{"formula": "glassy InGaZnO4", "case": "Zn atom (bonded to 4 O; 2.27 Å from the defect) at an O vacancy (charge +2; the missing O was bonded to 1 In, 1 Ga and 1 Zn; nearest metals Zn at 2.3 Å, In at 2.6 Å, Ga at 2.7 Å, Zn at 3.2 Å and In at 3.4 Å)", "xc": "r2SCAN meta-GGA", "remark": "not checked against measurements; a learned potential made the glass; without the cell's charged background, about 0.2 eV higher per unit of positive charge; with the core hole its sign may differ", "initial-state Zn 1s binding-energy shift (relative to its element's mean in the defect-free film) [eV]": 0.12, "initial-state Zn 1s binding-energy shift (relative to the same atom without the defect) [eV]": 0.22}